Calculated properties

With PET-OMAD-S (machine-learned potential), we obtain for rhombohedral AlN (R3m) a formation energy per atom of -1.48 eV atom⁻¹. Measurements on AlN (P63mc) find a formation enthalpy of -318 kJ/mol (298.15 K).

Calculations on ZnCdSe2 (Cmmm) with AM05 yield a highest zone-center phonon frequency of the computed cell of 218.8 cm^-1 and a ΔE_mix vs. P42/mnm CdSe and P42/mnm ZnSe of 9.161 meV per atom.

With r2SCAN meta-GGA, we obtain for tetragonal Rb2ZnGeSe4 (I-42m) (-2% (100) biaxial strain) an average volume per atom of 27.7 Å³ per atom.

Calculations on orthorhombic ordered Hf0.5Ti1.5Ge (Fmm2) with r2SCAN meta-GGA yield a formation energy per atom of -0.62 eV atom⁻¹.

Calculations on orthorhombic Ta2WNbC4 (Cmmm) with r2SCAN meta-GGA yield a density of 13.02 g cm⁻³, a mean distance to the closest neighbouring atom of 2.210 Å, a unit-cell parameter a of 6.274 Å, a cell length b of 8.891 Å, a unit-cell parameter c of 3.139 Å and a mean bond length between the Nb site and its 6 nearest neighbours of 2.241 Å.

Calculations on CdHgZn3S3Te2 (Cm) with DFT (PBEsol) (remark: without LO-TO splitting) yield a highest optical phonon frequency at Γ of 313 cm^-1.

With TPSSh, we obtain for orthorhombic GaAsO4 (Cmmm) (in the AlAsO4 lattice) a computed energy gap of 2.79 eV.

With DFT (PBEsol), we obtain for triclinic ordered BeZn1.5Cd0.5Se2Te (P1) a formation energy per atom of -0.55 eV atom⁻¹.

Calculations on ScNbMoGa (P4mm) (-0.5% biaxial strain in the (110) plane) with HISS yield a density of states N(E) averaged over approximately E_F ± 0.2 eV of 0.446 states/eV per atom, a Fermi velocity averaged over the Fermi surface of 4.490 10⁵ m/s, a strain energy per atom of 0.304 meV per atom and an average in-plane stress (σ_xx + σ_yy)/2 (tensile > 0) of -0.696 GPa.

With Stillinger-Weber (force field), we obtain for monoclinic ordered HgS0.25Te0.75 (Cm) a Hill shear modulus of 15.46 GPa, a Hill-averaged Young's modulus of 41.79 GPa, a highest zone-center phonon frequency of the computed cell of 318.7 cm^-1, a VRH Poisson's ratio of 0.351, a longitudinal sound speed in the polycrystalline material of 2.892 km s⁻¹ and a polycrystalline transverse sound velocity of 1.384 km s⁻¹.

With optB86b-vdW, we obtain for rhombohedral CrRu2Si (R-3m) a net magnetic moment μ of 0.00 μ_B/atom.

With r2SCAN+SOC, we obtain for Sn2Ge3C (Cm) an average volume per atom of 22.0 Å³ per atom.

With PET-OMAD-S (machine-learned potential), we obtain for hexagonal AgHfZn4 (P6/mmm) a Hill shear modulus of 43.86 GPa, a Hill-averaged Young's modulus of 115.3 GPa, an elastic modulus C11 of 191.5 GPa, an elastic modulus C12 of 66.68 GPa, an elastic modulus C13 of 62.73 GPa and an elastic modulus C33 of 169.8 GPa.

With HSE06 hybrid DFT, we obtain for trigonal LiRuF6 (P312) (+2% (11-20) biaxial strain) a net magnetic moment μ of 0.38 μ_B/atom.

With HSE06 hybrid DFT, we obtain for tetragonal ZrMo3Ge2 (I4mm) a density of states N(E) averaged over approximately E_F ± 0.2 eV of 0.242 states/eV per atom.

Calculations on trigonal GaB2NP2 (P3m1) with AM05 yield an average volume per atom of 11.8 Å³ per atom.

With OFR2, we obtain for hexagonal Zr3Pt2PdZn3 (P-62m) (remark: doubtful: it includes the strain energy of another functional's geometry) a formation energy per atom of -0.78 eV atom⁻¹.

With PBEsol+D3(BJ), we obtain for rhombohedral Sr3CuAg2As3 (R32) (-2% (10-10) biaxial strain) a density of states N(E) averaged over approximately E_F ± 0.2 eV of 0.180 states/eV per atom.

With DFT (PBEsol), we obtain for rhombohedral ordered GaP0.5Sb0.5 (R3m) a lowest optical-branch frequency at the BZ center (negative for an imaginary mode) of 54.46 cm^-1, a directionally averaged lattice thermal conductivity κ_L at 300 K of 21.25 W/mK, a κ_L perpendicular to c at 300 K of 22.65 W/mK, a c-axis lattice thermal conductivity at 300 K of 18.45 W/mK and an isotropic average of the lattice thermal conductivity tensor at 300 K in the absence of isotopic disorder of 21.81 W/mK.

With r2SCAN meta-GGA, we obtain for tetragonal Cs2SrF4 (I4/mmm) a lowest optical-branch frequency at the BZ center (negative for an imaginary mode) of 34.88 cm^-1.

With HSE06 hybrid DFT, we obtain for cubic ordered Mg0.5Zn0.5Y2O4 (F-43m) a formation energy per atom of -3.11 eV atom⁻¹.

Calculations on cubic MnWV4 (F-43m) with WC yield a density of states N(E) averaged over approximately E_F ± 0.2 eV of 0.868 states/eV per atom, a spin polarisation in the vicinity of the Fermi level of 62.77 % and a maximum spin magnetic moment on a single atom of 2.808 μ_B.

With DFT (PBEsol), we obtain for Cu2CrScO4 (P2/m) (on the lattice of Cu2CrGaO4) a mean distance to the closest neighbouring atom of 1.852 Å and a mean bond length between the Sc site and its 6 nearest neighbours of 2.030 Å.

With DFT (PBEsol), we obtain for monoclinic Li5InO4 (P2/m) (remark: without LO-TO splitting) a highest optical phonon frequency at Γ of 614 cm^-1.